Simulation summary

1. TaNpLa2N6 (P2_1/c): r²SCAN average La Bader charge 1.98 e, average Np Bader charge 2.42 e, average Ta Bader charge 2.63 e, average N Bader charge -1.50 e